compound & space group & theory & result & observed \\
\hline
C$_{17}$H$_{16}$N$_{2}$ & P$\bar{1}$ & r2SCAN+rVV10 & conduction-band effective mass at 7° from [10$\bar{1}$] 2.9 mₑ; conduction-band effective mass at 22° from [1$\bar{1}$1] 9.9 mₑ; conduction-band effective mass at 19° from [111] 20 mₑ & - \\
K2TeO2F4 & I4/m & r²SCAN & in-plane electron effective mass m*$_{ab}$ 1.0 mₑ; electron m* (∥ c) 0.83 mₑ & - \\
GdYZn$_{2}$As$_{2}$O$_{2}$ & P4mm & r²SCAN & in-plane electron effective mass m*$_{ab}$ 0.31 mₑ; electron m* (∥ c) 1.2 mₑ & - \\
Ag$_{2}$FeCrO$_{4}$ & P$\bar{3}$m1 & r2SCAN+U & in-plane electron effective mass m*$_{ab}$ 2.5 mₑ; electron m* (∥ c) 0.38 mₑ & - \\
KCaBiBr$_{6}$ & P$\bar{3}$1c & r2SCAN+rVV10 & in-plane electron effective mass m*$_{ab}$ 5.0 mₑ; electron m* (∥ c) 18 mₑ & - \\
RuW2Te4 & P1 & r2SCAN+rVV10 & conduction-band effective mass at 18° from [1$\bar{1}$1] 0.82 mₑ; conduction-band effective mass at 23° from [10$\bar{1}$] 1.5 mₑ; conduction-band effective mass at 21° from [111] 3.0 mₑ & - \\
CrSe$_{3}$ & P2$_{1}$/c & r2SCAN+rVV10 & electron mass parallel to the b-axis 0.44 mₑ; electron m* (∥ c) 0.71 mₑ; effective electron mass along a* 14 mₑ & - \\
CuUI$_{6}$ & C2 & r2SCAN+rVV10 & m$_{e}$* (3° from [001]) 4.8 mₑ; electron mass in a direction 3° away from the perpendicular to the b–c plane 10 mₑ & - \\
K$_{2}$ZrI$_{6}$ & R$\bar{3}$ & r2SCAN+rVV10 & in-plane electron effective mass m*$_{ab}$ 2.0 mₑ; electron m* (∥ c) 1.8 mₑ & - \\
(C$_{6}$H$_{12}$N$_{10}$)Cl$_{2}$ & P$\bar{1}$ & r2SCAN+rVV10 & effective mass of electrons at an angle of 4° to the crystallographic a axis 0.72 mₑ; electron mass parallel to the b-axis 5.5 mₑ & - \\
Ba$_{2}$RhTaO$_{6}$ & P6$_{3}$/mmc & r²SCAN & in-plane electron effective mass m*$_{ab}$ 4.8 mₑ; electron m* (∥ c) 1.7 mₑ & - \\
wurtzite ZnO & P63mc & r²SCAN & in-plane electron effective mass m*$_{ab}$ 0.21 mₑ; electron m* (∥ c) 0.20 mₑ & electron mass = 0.28 m_e (single crystal, in the basal plane, bare mass, magnetic field parallel to c, cyclotron resonance), electron mass = 0.28 m_e (wurtzite, along c, 300 K) \\
Ba$_{3}$Dy$_{4}$O$_{9}$ & R32 & r²SCAN & in-plane electron effective mass m*$_{ab}$ 1.0 mₑ; electron m* (∥ c) 0.55 mₑ & - \\
SrLaO$_{2}$Br & Cmcm & r²SCAN & electron m* (∥ c) 0.38 mₑ; effective mass of electrons along the crystallographic a axis 0.39 mₑ; electron mass parallel to the b-axis 1.8 mₑ & - \\
Hf$_{2}$ON$_{2}$ & P1 & r²SCAN & electron effective mass at 19° from the b axis 0.63 mₑ; conduction-band effective mass at 18° from [011] 0.66 mₑ; electron mass in a direction 7° away from the perpendicular to the b–c plane 0.74 mₑ & - \\
ErScS3 & Pnma & r²SCAN & electron m* (∥ c) 0.82 mₑ; electron mass parallel to the b-axis 1.2 mₑ; effective mass of electrons along the crystallographic a axis 1.9 mₑ & - \\
Li$_{2}$VBr$_{4}$ & Cmmm & r2SCAN+U & electron m* (∥ c) 1.4 mₑ; effective mass of electrons along the crystallographic a axis 2.1 mₑ; electron mass parallel to the b-axis 23 mₑ & - \\
Sr$_{4}$Hf$_{3}$ZrO$_{12}$ & P$\bar{1}$ & r²SCAN & conduction-band effective mass at 14° from [1$\bar{1}$0] 0.72 mₑ; m$_{e}$* (12° from [001]) 0.84 mₑ; conduction-band effective mass at 14° from [110] 0.90 mₑ & - \\
Cs$_{2}$MgCd$_{2}$Te$_{4}$ & C2/m & r2SCAN+rVV10 & electron mass parallel to the b-axis 0.24 mₑ; m$_{e}$* (4° from [001]) 1.1 mₑ; electron mass in a direction 4° away from the perpendicular to the b–c plane 2.7 mₑ & - \\
LiSrP$_{3}$O$_{9}$ & P$\bar{1}$ & r²SCAN & effective mass of electrons at an angle of 6° to the crystallographic a axis 0.50 mₑ; conduction-band effective mass at 26° from [1$\bar{1}$$\bar{1}$] 0.52 mₑ; conduction-band effective mass at 21° from [01$\bar{1}$] 0.61 mₑ & - \\
orthorhombic CaZrO3 & Pnma & r²SCAN & electron mass parallel to the b-axis 0.82 mₑ; effective mass of electrons along the crystallographic a axis 1.0 mₑ; electron m* (∥ c) 1.3 mₑ & - \\
Bi$_{2}$Cu$_{2}$HfO$_{4}$S$_{2}$ & I4/mmm & r²SCAN & in-plane electron effective mass m*$_{ab}$ 0.24 mₑ; electron m* (∥ c) 0.56 mₑ & - \\
C13H9BrN2 & P-1 & r2SCAN+rVV10 & electron effective mass perpendicular to the ac plane 0.42 mₑ; effective mass of electrons at an angle of 4° to the crystallographic a axis 2.2 mₑ; electron mass 5° off the ab-plane normal 7.8 mₑ & - \\
BiSnSbO$_{6}$ & P312 & r²SCAN & in-plane electron effective mass m*$_{ab}$ 0.40 mₑ; electron m* (∥ c) 0.74 mₑ & - \\
Tl$_{2}$AgF$_{8}$ & C2/m & r²SCAN & electron mass in a direction 8° away from the perpendicular to the b–c plane 1.6 mₑ; electron mass parallel to the b-axis 2.8 mₑ; m$_{e}$* (8° from [001]) 3.2 mₑ & - \\
Ca2AgNi2V3O12 & I41/acd & r2SCAN+U & in-plane electron effective mass m*$_{ab}$ 18 mₑ; electron m* (∥ c) 18 mₑ & - \\
ScSbO$_{3}$ & C2/c & r²SCAN & conduction-band effective mass at 2° from [10$\bar{1}$] 0.51 mₑ; electron effective mass along [101] 0.88 mₑ; electron mass parallel to the b-axis 1.0 mₑ & - \\
TlHgCoCl$_{5}$ & C2/c & r2SCAN+U+rVV10 & m$_{e}$* (2° from [001]) 0.99 mₑ; electron mass parallel to the b-axis 3.2 mₑ; electron mass in a direction 2° away from the perpendicular to the b–c plane 7.6 mₑ & - \\
Rb$_{3}$NdTm$_{2}$Te$_{6}$ & C2/m & r2SCAN+rVV10 & electron mass parallel to the b-axis 0.43 mₑ; effective mass of electrons along the crystallographic a axis 0.43 mₑ; effective mass of electrons along the ab-plane normal 0.73 mₑ & - \\
Cs$_{3}$AlTi$_{2}$O$_{7}$ & C2/c & r²SCAN & conduction-band effective mass at 13° from [101] 12 mₑ; conduction-band effective mass at 3° from [10$\bar{1}$] 30 mₑ & - \\
Rb$_{3}$Pm$_{2}$HoTe$_{6}$ & C2/m & r2SCAN+rVV10 & electron mass parallel to the b-axis 0.42 mₑ; effective mass of electrons along the crystallographic a axis 0.43 mₑ; effective mass of electrons along the ab-plane normal 0.72 mₑ & - \\
Ba$_{3}$Sr$_{3}$Sb$_{2}$P$_{4}$ & P$\bar{6}$2m & r2SCAN+rVV10 & in-plane electron effective mass m*$_{ab}$ 4.4 mₑ; electron m* (∥ c) 0.086 mₑ & - \\